Crystal & Symmetry & Case & Functional & Remark & Result \\
\hline
BiSbSe3 & R3m & sheet, 2 layers & HSE06@PBE & doubtful & ionization potential (IP) 5.5 eV \\
HfTiMo₂Si₄ & #12 & - & PBEsol & - & density of states within about 0.4 eV of the Fermi energy 0.397 states/eV per atom \\
cobalt disilicide (CoSi₂) & - & (110)-oriented slab, about 8 Å thick, with W for the outermost Si & LDA & - & density of states within about 0.2 eV of the Fermi energy 1.219 states/eV per atom; highest spin magnetic moment among all atomic sites 0.000 Bohr magnetons \\
AlB2-type niobium diboride & #191 & (11-20) surface, 6.2 Å film & LDA & doubtful & density of states within about 0.2 eV of the Fermi energy 0.218 states/eV per atom \\
full-Heusler TiAlRu₂ & - & - & PET-OMAD-S (machine-learned potential) & - & ΔEf -0.8 eV/atom \\
ordered Si₀.₅Ge₀.₅ & #164 & (11-20) surface, 9.9 Å film, hydrogen-capped & PBE & - & CBM depth below vacuum 3.5 eV \\
IrGe & - & (001)-oriented slab, about 9 Å thick, with Si for the outermost Ge & PBEsol & - & mean nearest-neighbour distance 2.411 Å; geometric thickness (center to center of the outermost atoms) 7.532 Å; nearest-neighbour distance from a substitution site to the rest of the slab 2.319 Å \\
Cu₂Al₃ & #164 & gold-for-copper substitution, 1 in 12 & WC & doubtful: it includes the strain energy of another functional's geometry & substitutional energy -0.3 eV \\
Ni₃In₂Bi₂ & #12 & (0 0 1) surface, 5.2 Å film & SevenNet-l3i5 (machine-learned potential) & - & surface formation energy 0.5 J/m^2 \\
HfTi₅N₆ & #10 & neutral vacant nitrogen site (site 3 of 4), 24-atom cell, from the pure elements & MACE-MPA-0 (machine-learned potential) & - & formation energy E_f 2.7 eV \\
antifluorite sodium selenide & - & (1 1 0) surface, 19.4 Å film & PBE & - & mean nearest-neighbour distance 2.926 Å; z_max − z_min of the slab's atomic positions 16.84 Å; shortest nearest-neighbor distance 2.876 Å \\
Zn₂SiGeN₄ & #7 & - & LDA & doubtful & hole conductivity effective mass (directional harmonic mean) 1.043 m_0 \\